transition-state theory with Eckart tunneling on ωB97M-V//ωB97X-D3(BJ) gives the gas-phase reaction Zr(N(CH3)2)4 + cyclo[NHSiH2NHSiH2] → Zr(NHSiH2NHSiH2N(CH3)2)(N(CH3)2)3 (second reactant: a molecular model of a silazane ring of two Si; surface modeled: silicon nitride) (remark: not checked against measurements; a structure keeps a stray imaginary mode; overstated, as the saddle lies below the reactants) a log10 of the high-pressure-limit rate constant (cm³ molecule⁻¹ s⁻¹) at 100 °C of -9.6, a log10 of the high-pressure-limit rate constant (cm³ molecule⁻¹ s⁻¹) at 200 °C of -9.8, a log10 of the high-pressure-limit rate constant (cm³ molecule⁻¹ s⁻¹) at 300 °C of -10.7 and a log10 of the high-pressure-limit rate constant (cm³ molecule⁻¹ s⁻¹) at 400 °C of -11.5.
transition-state theory with Eckart tunneling on ωB97M-V//ωB97X-D3(BJ) gives the vapor-phase reaction of (acetylacetonato)(1,5-cyclooctadiene)iridium with Si$_2$H$_6$ yielding Ir(SiH$_3$)$_2$(acac)(cod) (acac: acetylacetonate, cod: 1,5-cyclooctadiene) (remark: this method missed its lab check on rates; may be far slower at low pressure) a log10 of the high-pressure-limit rate constant (cm³ molecule⁻¹ s⁻¹) at 100 °C of -21.3, a log10 of the high-pressure-limit rate constant (cm³ molecule⁻¹ s⁻¹) at 200 °C of -20.0, a log10 of the high-pressure-limit rate constant (cm³ molecule⁻¹ s⁻¹) at 300 °C of -19.2 and a log10 of the high-pressure-limit rate constant (cm³ molecule⁻¹ s⁻¹) at 400 °C of -18.5.